{"compound": "the first intermediate in the aqueous cleavage of the In-O bond of In(OH)2(H2O)-OSi(OH)3 (a cluster model of a silicate of In) by HCl", "system": "3 further explicit waters, etchant at 1 mol/L, its parts already together, a path on which the metal first binds the new group; at this point: with the bond whole and a new group other than water on the metal", "method": "B3LYP-D4/C-PCM", "interatomic distance r(In-O) for the bond to the departing group [Å]": 2.141, "In–Cl distance to the incoming group [Å]": 2.468, "angle subtended at the central atom by the added group and the leaving group [deg]": 99}